DFT results

When a (10-10)-oriented surface of Mo2GaC MAX phase (13.1 Å thick film) is calculated with LDA (remark: doubtful: it includes the strain energy of another functional's geometry), the surface energy σ is 3.06 J/m2.

We ran MACE-MPA-0 (machine-learned potential) on Ti2TaC2N [P-3m1, trigonal] and found that its lowest optical phonon frequency at Γ (imaginary shown as negative) is 135.4 cm-1.

We ran optB88-vdW on a (100)-oriented surface of Ta2Pd [Fmmm, orthorhombic] (12.7 Å thick film) and found that its work function is 4.29 eV.

When the (10-11) surface of PdNi2Sn4 [R-3m] (10.6 Å film) is calculated with HISS, the work function is 4.60 eV.

When SrCeI4 [C2/c, monoclinic] is calculated with v2-sregTM, the density of states within about 0.4 eV of the Fermi energy is 0.494 states/eV per atom, the near-E_F spin polarization is 79.94 % and the largest single-site spin moment (m_max) is 1.321 μ_B.

When a (100)-oriented surface of Ca4BiTe2I [I4/mmm, tetragonal] (6.3 Å thick film) is calculated with HSE, the average nearest-neighbor distance is 3.149 Å, the extent of the slab's atomic coordinates along the surface normal is 3.961 Å and the shortest interatomic contact is 3.109 Å.

When FePt5 [P4/mmm, tetragonal] is calculated with HSE, the density of states within about 0.2 eV of the Fermi energy is 0.567 states/eV per atom, the near-E_F spin polarization is -41.99 % and the largest single-site spin moment (m_max) is 3.542 μ_B.

When Hf2CuNi5 [Pmm2, orthorhombic] is calculated with r²SCAN, the density of states within about 0.4 eV of the Fermi energy is 0.520 states/eV per atom and the E_mix (ref. HfNi3 and HfCu3, both Pmmn) is -1.900 meV atom⁻¹.